DFT results

formula & space group & case & functional & remark & result \\
\hline
Ti2NbZn3 & P4/mmm & Ta_Ti, 1 out of 8 & r2SCAN+D3(BJ) & - & D(E) averaged from about 0.4 eV below to about 0.4 eV above E_F 0.746 states/eV per atom \\
B20 PtAl & P213 & - & r2SCAN+rVV10 & - & D(E) averaged from about 0.4 eV below to about 0.4 eV above E_F 0.184 states/eV per atom \\
Zr2Sn3PtSe6Te6 & Cm & - & rVV10 & - & average distance from Pt to its 6 nearest neighbors 2.679 Å; average distance from Sn to its 6 nearest neighbors 2.829 Å \\
Fe5Ge3 & C2/c & Mo_Fe (site 1 of 3), 1 out of 20 & PET-OMat-S (machine-learned potential) & - & ΔE_sub 0.72 eV \\
Ge2BiSbSe5 & Cm & Bi_Ge^0 (site 1 of 2), 36 atoms per supercell & DFT-LDA & - & computed energy gap between occupied and unoccupied states 0.000 eV \\
Pt2Te3 & C2/m & - & OFR2 & - & D(E) averaged from about 0.4 eV below to about 0.4 eV above E_F 0.307 states/eV per atom \\
NaLiSeO4 & I-4 & - & HSE06 hybrid DFT & - & average volume per atom 15.0 Å^3/atom \\
(110) barium metatantalate surface & C2/m & film thickness 14.3 Å & DFT-LDA & - & electron affinity χ 2.59 eV \\
Zr8C5N3 & R-3m & S_C (site 2 of 3), 1 out of 10 & HSE06 hybrid DFT & - & D(E) averaged from about 0.4 eV below to about 0.4 eV above E_F 0.215 states/eV per atom \\
Mg3IrZn8 & Cm & V_Zn^0 (site 3 of 4), 36 atoms per supercell & DFT-LDA & doubtful: a label or description may not fit the structure that was computed & D(E) averaged from about 0.4 eV below to about 0.4 eV above E_F 0.245 states/eV per atom \\
PdAg4Zn5 & P4/mmm & (101) surface, 9.1 Å film & DFT-LDA & - & D(E) averaged from about 0.2 eV below to about 0.2 eV above E_F 0.323 states/eV per atom \\
MgNiO3 & R-3 & neutral H interstitial, 40-atom cell & mBEEF & - & net μ_spin per cell 1 μ_B; largest single-site spin moment (m_max) 0.839 μ_B \\
PdAuNiSn2 & P3m1 & - & GGA-PBEsol & - & elastic constant C33 204.1 GPa; elastic constant C44 20.88 GPa; Voigt-Reuss-Hill Poisson ratio ν_VRH 0.410; longitudinal sound velocity v_l (polycrystalline) 3.748 km s⁻¹; S-wave velocity of the polycrystalline material 1.461 km s⁻¹; Debye temperature from elastic wave velocities 188.0 K \\
Ti7AlO12 & P1 & - & GGA-PBEsol & doubtful & ΔH_f -2.94 eV atom⁻¹ \\
RhCoAl2 & Fm-3m & Rh_Co^0, vs. pure elements, 32 atoms/cell & GGA-PBEsol & - & formation enthalpy -0.98 eV \\
(010) Sc6IrCo5 surface & Cmmm & film thickness 19.7 Å & HSE06 hybrid DFT & doubtful: it includes the strain energy of another functional's geometry & surface energy 1.70 J/m2 \\